Simulation summary

## SrTiOsO6 (space group C2)
r2SCAN shifted to the HSE06 gap results
optical birefringence at 589 nm: 0.260